crystal & symmetry & case & functional & remark & total magnetic moment per atom [Bohr magnetons per atom] & expt. \\
\hline
Sc2CoAl & P4/mmm, #123 & - & PBEsol & - & 0.13 & - \\
MnGaAl3 & Imma, #74 & spins alternating (110) planes & LDA & - & 0.00 & - \\
Ti3Co13 & P-6m2, #187 & at 8 GPa & r2SCAN & doubtful & 1.02 & - \\
Cu10AlCo & P-62m, #189 & - & PBEsol & - & 0.11 & - \\
Rb2AgNiF6 & Fm-3m, #225 & - & r2SCAN & - & 0.10 & - \\
MnBAsO & Pmc21 & at 12 GPa & rMS-RPBEl & - & 0.00 & - \\
UPt & Cmcm, #63 & - & WC & doubtful: a label or description may not fit the structure that was computed & 0.44 & saturation moment per atom 0.113 μB (CrB type) \\
Pt7Ni & Fm-3m, #225 & -2% uniaxial strain along [111] & optB86b-vdW & - & 0.21 & - \\
CrNiF6 & R-3, #148 & - & r2SCAN & - & 0.00 & - \\
TiMn2B4 & Immm, #71 & - & LDA & - & 0.52 & - \\
LiSmPd2P2 & P-3m1, #164 & +2.4% uniaxial strain along [1-100], other dimensions held & PBEsol & - & 0.92 & - \\
CoRu2Pd & P4/mmm, #123 & - & WC & doubtful & 0.27 & - \\
PtCuF4 & Immm, #71 & +1.5% uniaxial strain along [100] & HSE06 & doubtful: the k-mesh, or the interpolation on it, may be too coarse & 0.11 & - \\
PtNi7 & P-6m2, #187 & - & BLYP & - & 0.58 & - \\
LaCoGe & P4/nmm, #129 & spins alternating (001) planes & vdW-DF-cx & - & 0.00 & - \\
K2MnBr4 & I4/mmm, #139 & on the lattice of Rb2MnBr4 & LDA & - & 0.71 & - \\
L12 Fe3Ga & Pm-3m, #221 & +1.5% uniaxial strain along [111], other dimensions held & LDA & - & 1.63 & - \\
MnGa4 & Im-3m & -1% biaxial strain in the (110) plane & r2SCAN & not the ground state & 0.17 & - \\
MnCr2SiSe6 & R3, #146 & -2% biaxial strain in the (0001) plane & PBEsol & - & 0.92 & - \\
CaRuO4 & I41/amd, #141 & - & HSE06 & - & 0.00 & - \\
Rh4NiCu & P3m1, #156 & -2.4% uniaxial strain along [0001] & WC & - & 0.23 & - \\
TiWAl10 & P312, #149 & +1.5% biaxial strain in the (0001) plane, other dimensions held & PBEsol & doubtful & 0.04 & - \\
high-temperature trivanadium pentoxide & - & at 7.5 GPa & r2SCAN & - & 0.62 & - \\
Mg2MnSe3 & Imm2, #44 & spins 120° spiral & PBEsol & - & 0.00 & - \\
FeCo2Ni & P4/mmm & - & r2SCAN-L & - & 1.63 & - \\
BaFe4O7 & P63/m, #176 & +2.25% uniaxial strain along [1-100], other dimensions held & PBEsol & not the ground state & 1.00 & - \\
PdMn & P4/mmm, #123 & - & PBEsol+SOC & - & 0.00 & - \\
BiVCl6 & R-3, #148 & - & BEEF-vdW & - & 0.25 & - \\
Fe2Pd3Ni3 & Pmmm, #47 & -3% biaxial strain in the (001) plane, other dimensions held & PBEsol & - & 1.13 & - \\
InSnCrH6 & P-6m2 & - & LDA & - & 0.11 & - \\
Cs2LiVI6 & P-3m1, #164 & +3% uniaxial strain along [0001], other dimensions held & MS0 & - & 0.20 & - \\
Ni2Cu3 & Immm, #71 & +2% biaxial strain in the (100) plane & SCAN+rVV10 & - & 0.17 & - \\